Simulation summary

LiBa₄Sb₃O₁₂ (Im-3m); GW (G0W0 from r²SCAN); quasiparticle weight at valence top: 0.76; quasiparticle weight at conduction bottom: 0.82; calculated band gap with spin-orbit coupling: 4.03 eV
C12H14CuN4O4 (P21); r²SCAN+rVV10; other spins edge below the valence band top: 0.59 eV; other spins edge above the conduction band bottom: 2.27 eV
Ba6Mg23In (Fm-3m); DFT-r2SCAN; nearest neighbours (Mg–Mg): 3.15 Å; nearest neighbours (Ba–In): 3.42 Å
KVCl₃ (P6₃/mmc); r²SCAN+U+rVV10 shifted to the HSE06 gap; onset of direct absorption at 1 per μm: 4.46 eV; calculated onset above band gap: 0.11 eV; onset of direct absorption at 10 per μm: 5.17 eV; direct absorption at 589 nm: 0.00 per μm; efficiency of an ideal solar cell 0.5 μm thick by direct absorption: 0.0 %
Cs₂YNpO₆ (R-3m); DFT-r2SCAN; electrons per atom (filled shells, Cs 5p): 5.9; band centre from the valence band top (filled shells, Cs 5p): -6.81 eV; electrons per atom (filled shells, Y 4d): 1.2; band centre from the valence band top (filled shells, Y 4d): -2.70 eV; electrons per atom (filled shells, Np 6d): 1.7; band centre from the valence band top (filled shells, Np 6d): -3.32 eV
kojonenite (Pd₇SnTe₂); DFT-r2SCAN; interband ε2 (3 eV): 8.8; interband ε2 (5 eV): 5.7
CaGeTe₂ (R-3m); r²SCAN+rVV10; electron mass (in the ab plane): 0.28 m_e; electron mass (along c): 0.82 m_e
Ti₃TaNb₄ (Immm); DFT-r2SCAN; nearest neighbours (Nb–Nb): 2.75 Å; nearest neighbours (Ti–Ti): 2.80 Å; nearest neighbours (Ta–Nb): 2.85 Å
AgAu14Ge (Amm2); DFT-r2SCAN; resistivity times mean free path along worst axis: 14.2 ×10⁻¹⁶ Ω m²
TaNb2W (Fm-3m); DFT-r2SCAN; states at the Fermi level: 1.01 per eV per atom
Fe₃Co₃Ni₂ (Immm); DFT-r2SCAN; colour CIELAB (L*): 79; colour CIELAB (a*): 2; colour CIELAB (b*): 0.00; colour CIELAB (C*): 2
SrCoAl6 (P4/mmm); DFT-r2SCAN; colour CIELAB (L*): 78; colour CIELAB (a*): -2; colour CIELAB (b*): 1; colour CIELAB (C*): 2
Ba2Pd6SnGe (C2/m); DFT-r2SCAN; permittivity at 633 nm (ε1): 1.8; permittivity at 633 nm (ε2): 16
Au₅InGa (P4/mmm); DFT-r2SCAN; reflectance (450 nm): 63 %; reflectance (550 nm): 78 %; reflectance (633 nm): 80 %; reflectance (650 nm): 80 %
Y₃Zn₉Ga₂ (Immm); DFT-r2SCAN; formation energy: -0.4 eV per atom
Rb₈Pt₃O₈ (C2/m); r²SCAN+rVV10; energy above hull: 79 meV/atom; cohesive energy: 3.65 eV/atom; density: 5.22 g/cm³; formation energy with spin-orbit coupling: -1.135 eV/atom
C12H20N2O2S (P21); r²SCAN+rVV10 shifted to the HSE06 gap; onset of direct absorption at 1 per μm: 5.45 eV; calculated onset above band gap: 0.02 eV; onset of direct absorption at 10 per μm: 5.45 eV; direct absorption at 589 nm: 0.00 per μm; efficiency of an ideal solar cell 0.5 μm thick by direct absorption: 0.0 %
NiGaCr₄S₈ (F-43m); DFT-r2SCAN; shear modulus: 49.5 GPa; Young's modulus: 126 GPa; Poisson ratio: 0.27; density: 4.07 g/cm³; hydrostatic bulk modulus: 93.4 GPa; universal anisotropy index: 0.01
Zr₄MnCu₃ (P4/mmm); DFT-r2SCAN; states at the Fermi level per eV per atom of its element (Zr 4d): 0.71; states at the Fermi level per eV per atom of its element (Mn 3d): 0.61; states at the Fermi level per eV per atom of its element (Cu 3d): 0.11
Ra₂BiI (R-3m); r²SCAN+rVV10; distance to the next valence band: 0.00 eV
Ti₆MoCo₅ (Immm); DFT-r2SCAN; shear modulus: 86.9 GPa; Young's modulus: 221 GPa; Poisson ratio: 0.27; density: 6.86 g/cm³; hydrostatic bulk modulus: 160 GPa; universal anisotropy index: 0.05
Ca₂AgGa₃ (Fmmm); DFT-r2SCAN; colour CIELAB (L*): 80; colour CIELAB (a*): 1; colour CIELAB (b*): 11; colour CIELAB (C*): 11
WMo₃ (P4/mmm); DFT-r2SCAN; states at the Fermi level per eV per atom of its element (W 5d): 0.32; states at the Fermi level per eV per atom of its element (Mo 4d): 0.48
Yb2V2O7 (Fd-3m); r²SCAN+U; nearest neighbours (V–O): 1.93 Å; nearest neighbours (Yb–O): 2.15 Å
ScMgSi (I4/mmm); DFT-r2SCAN; quadrupole coupling size (Mg): 1.96 MHz; highest NQR line (Mg): 0.563 MHz; field gradient Vzz (Si): 0.87 ×10²¹ V/m²; field gradient's asymmetry (Si): 0.00
PbPtH₂F₈ (C2/m); DFT-HSE06; calculated band gap: 4.1 eV
ZnVO(AsO₄) (Pnma); DFT-r2SCAN; hole mass (along b): 1.8 m_e; hole mass (along c): 49 m_e
Ba₂GaSbAs (P2₁/m); r²SCAN+rVV10; states at the Fermi level per eV per atom of its element (As 4p): 0.19
UBrCl₂ (Cmcm); r²SCAN+rVV10; sizes of spin moments (with spin-orbit coupling, U): 2.63 μB
Sc2S3 (R-3c); DFT-HSE06; calculated least direct gap: 2.80 eV; calculated band gap with spin-orbit coupling: 2.56 eV; vs expt.: Sc2S3 (Fddd): band gap 2.78 eV, band gap 2.8 eV
Na₂EuMgSb₂ (Pmc2₁); r²SCAN+rVV10; volume: 28 Å³ per atom
Mo2Mn21C6 (Fm-3m); DFT-r2SCAN; log moment slope with log volume: 2.03; hydrostatic bulk modulus: 151 GPa